First-principles data

formula	case	theory	remark	log10 of the unblocked reaction probability per gas-surface encounter at 300 °C (no blocking by the layer)
the reaction C2H4* → CH2CH* + H* on Ru(0001) precovered with 9.8 CH per nm²	1.02 nm² cell	harmonic transition-state theory on rev-vdW-DF2	this method missed its lab check on clean surfaces' barriers; any barrier to entering the layer is left out	0.0
MoOCl₄* dissociation to MoOCl₃* + Cl* on Cl/Mo(110) with an initial coverage of 8.0 Cl atoms/nm²	supercell area of 1.12 nm²	harmonic transition-state theory on RPBE//rev-vdW-DF2	the layer rearranges into a higher form than its reference, and a lower one may exist; any barrier to entering the layer is left out; only an estimate, as no saddle converged; may be too fast, as any rise to the separated fragments isn't counted	-12.3
reaction Rh(acac)(cod)* → Rh(cod)* + acac* on Rh(111) precovered with 5.1 H per nm²	1.57 nm² cell, acac: acetylacetonate, cod: 1,5-cyclooctadiene	harmonic transition-state theory on RPBE//rev-vdW-DF2	DFT didn't follow the whole path; an earlier saddle may be higher; may be too fast, as any rise to the separated fragments isn't counted	-14.2
reaction Ir(EtCp)(cod)* → Ir(EtCp)* + cod* on Ir(111) precovered with 7.4 O per nm²	1.61 nm² cell, cod: 1,5-cyclooctadiene	harmonic transition-state theory on optB88-vdW//rev-vdW-DF2	the same calculation in rev-vdW-DF2 missed its lab check on clean surfaces' barriers; DFT didn't follow the whole path; may be too fast, as any rise to the separated fragments isn't counted	-5.5